Simulation summary

Task: estimate the HISS result for a (100)-cut slab of Mg2LaZn2 (ca. 9 Å thick, in the ordered crystal's own setting, outermost La sites occupied by Sc).
Answer: calculated band gap 0.00 eV

Task: estimate the hybrid DFT (HSE06) result for Rh3In (space group I4/mmm).
Answer: calculated band gap 0.00 eV

Task: estimate the hybrid DFT (HSE06) result for K3F2Br (space group #71).
Answer: calculated band gap 5.84 eV

Task: estimate the WC result for the (100) surface of ZrTiSi (space group P4/nmm) (7.5 Å film).
Answer: calculated band gap 0.00 eV

Task: estimate the hybrid DFT (HSE06) result for K2HgTe2 (space group #12).
Answer: calculated band gap 2.40 eV

Task: estimate the HSE06+D3 result for OsHBr2Cl4 (space group #12).
Answer: calculated band gap 1.88 eV

Q: What does DFT-PBEsol give for the (10-10) CoGa2Al6 surface (space group #189) (11.8-Å-thick slab)?
A: The calculated band gap is 0.00 eV.

Task: estimate the MVS result for HfCdGa2 (space group #12).
Answer: calculated band gap 0.00 eV

Q: What does SCAN give for HfTi3Ge2 (space group #42)?
A: The calculated band gap is 0.00 eV.

Task: estimate the DFT-PBEsol result for the (001) Ba4In2O surface (space group #141) (7.6-Å-thick slab).
Answer: calculated band gap 0.00 eV

Q: What does hybrid DFT (HSE06) give for CsHg2TlTe2Se2 (space group #5)?
A: The calculated band gap is 1.98 eV.

Task: estimate the HSE03 result for a 2D sheet of ZrMoSe4 (space group #8) (2-layer).
Answer: calculated band gap 0.51 eV